Compound & Functional & Remark & Result \\
\hline
dicalcium silicide (100)/tungsten diselenide (0001) heterointerface & r²SCAN+rVV10 with HSE06 band edges & - & valence band lineup (Ca2Si measured from WSe2) 1.25 eV; conduction band lineup (Ca2Si measured from WSe2) 0.510 eV \\
film of magnesium diboride (10-11) on cobalt distannide (110), fit 3 & r²SCAN+rVV10 & - & ideal work of separation (W_sep) 1.74 J m-2; minimum atom–atom distance between film and substrate 1.95 Å; contact potential -0.926 eV \\
film of sodium chloride (100) on Sr3As4(110) & r²SCAN+rVV10 & - & ideal work of separation (W_sep) 0.309 J m-2; minimum atom–atom distance between film and substrate 2.96 Å; interface dipole potential step ΔV -0.539 eV \\
germanium(110)/boron arsenide (110) heterointerface, fit 3 & r²SCAN+rVV10 with HSE06 band edges & - & valence band lineup (Ge measured from BAs) 0.165 eV; conduction band lineup (Ge measured from BAs) -0.919 eV \\
film of Sr4As2O(101) on silver indium telluride (001) & r²SCAN+rVV10 & - & ideal work of separation (W_sep) 1.10 J m-2; minimum atom–atom distance between film and substrate 2.54 Å; interface dipole potential step ΔV -3.08 eV \\
amorphous Al0.7La0.3O1.5/gallium nitride gate stack & dielectric-dependent PBE0 & a learned potential made the glass & theoretical insulator band gap 6.49 eV \\
film of indium arsenide (100) on yttrium indium oxide (10-10) & r²SCAN+rVV10 & - & ideal work of separation (W_sep) 1.20 J m-2; minimum atom–atom distance between film and substrate 2.12 Å; interface dipole potential step ΔV 1.03 eV \\
film of magnesium oxide (100) on lead fluorobromide (001) & r²SCAN+rVV10 & - & ideal work of separation (W_sep) 0.294 J m-2; minimum atom–atom distance between film and substrate 3.16 Å; interface dipole potential step ΔV -0.0350 eV \\
film of Rb2CaH4(001) on barium stannate (100) & r²SCAN+rVV10 & - & ideal work of separation (W_sep) 1.31 J m-2; minimum atom–atom distance between film and substrate 1.82 Å; interface dipole potential step ΔV -2.54 eV \\
yttrium oxyfluoride (0001)/calcium metaantimonate (11-20) heterointerface & r²SCAN+rVV10 with HSE06 band edges & - & valence band lineup (YOF measured from CaSb2O6) 0.638 eV; conduction band lineup (YOF measured from CaSb2O6) 2.49 eV \\
film of cubic carbon(110) on aluminum antimonide (110) & r²SCAN+rVV10 & - & minimum atom–atom distance between film and substrate 1.97 Å \\
film of PtGeSe(010) on zinc chromite (100) & r²SCAN+rVV10 & - & minimum atom–atom distance between film and substrate 2.21 Å; interface dipole potential step ΔV -0.170 eV \\